Simulation summary

When Hf2Zr3O10 [I4/mmm] (+2% biaxial strain in the (001) plane) is calculated with GGA-PBEsol, the strain perpendicular to the (001) plane is -0.714 %.